Compound; Space group; Method; Mean atomic volume [A^3/atom]
ruthenium niobium oxide (RuNbO4); P2_1/c, #14; r2SCANh; 10.9